Computed values

Formula; Case; Method; Remark; Result
amorphous In-Ga oxide (In:Ga = 1:5); "O atom (bonded to 1 In and 2 Ga; 2.90 Å from the defect) at interstitial H (charge +1; as a hydroxyl; nearest metals Ga at 2.4 Å, Ga at 2.6 Å, Ga at 2.9 Å, Ga at 2.9 Å and In at 3.1 Å)"; r²SCAN; "not checked against measurements; a learned potential made the glass; includes a lasting rearrangement of the glass; without the cell's charged background, about 0.2 eV higher per unit of positive charge; with the core hole its sign may differ"; "initial-state O 1s binding-energy shift (relative to its element's mean in the defect-free film) -0.01 eV; initial-state O 1s binding-energy shift (relative to the same atom without the defect) 0.03 eV"
cubic BAs; pair made of a B-site vacancy and an As antisite on the B site, most stable configuration of each charge state; HSE; not checked against measurements; "relaxation volume (charge 0) 12.7 Å³; slope of the formation energy with tensile biaxial strain in the (001) plane (charge 0, minimum over orientations) -208 meV/%; slope of the formation energy with tensile biaxial strain in the (001) plane (charge 0, maximum over orientations) -111 meV/%; slope of the formation energy with tensile strain under uniaxial stress along [110] (charge 0, minimum over orientations) -127 meV/%; slope of the formation energy with tensile strain under uniaxial stress along [110] (charge 0, maximum over orientations) -17 meV/%"
shorted FeCAP made of (001)-oriented Pca21 Hf0.5Zr0.5O2 and (100)-oriented, oxygen-terminated IrO2 electrodes; 8 cation planes thick, ordered alloy, rutile IrO2 strained to fit the film, abrupt single-domain model, polarization counted from cubic fluorite, with 1/2 O added and 1/2 H added for each outermost cation at its top interface, at the top electrode; spin-polarized r²SCAN+rVV10 on geometries relaxed without spin; "the same calculation in r2SCAN+rVV10 missed its lab check; sensitive to spin; includes any change in the interface's bonding"; change in the electron barrier on polarization switching (pointing away from the electrode minus toward it) 0.06 eV
gaseous PO2I; name: iododioxophosphorus; binary-encounter-Bethe (BEB) theory on Hartree-Fock orbitals with an ωB97M-V threshold; this method missed its lab check; peak total electron-impact ionization cross section 9.09 Å²